DFT results

Formula  Symmetry  System  Theory  Remark  Result
beta-Ga2O3  C2/m  Ti-for-Ga substitution paired with a Ga vacancy, charge +1, spin 1/2, on the Ga site with 4 O at a mean 1.84 Å and the Ga site with 4 O at a mean 1.84 Å, about C2 symmetry, nucleus: Ga with 6 O at 1.91 to 2.09 Å, 4.48 Å from the atom with the most spin, mean of 2 alike  HSE06  the ground state is unsure; may be spin-contaminated  ⁶⁹Ga nuclear quadrupole coupling eQV_zz/h -14.1 MHz; EFG asymmetry parameter η 0.50; local spin population from Voronoi analysis 0.003 electrons; atomic s spin population ρ_s (PAW sphere) 0.002 electrons; p-orbital spin population in the atom's PAW sphere 0.003 electrons
wurtzite GaN  P6_3mc  As-for-N substitution paired with a F-for-N substitution, charge +1, spin 1/2, about C1 symmetry, nucleus: Ga with 2 N at 1.92 Å and 1 As at 2.28 Å, with the most spin  DD-PBE0 on HSE06 geometries  this charge is never the stable one  ⁶⁹Ga nuclear quadrupole coupling eQV_zz/h 36.5 MHz; local spin population from Voronoi analysis 0.316 electrons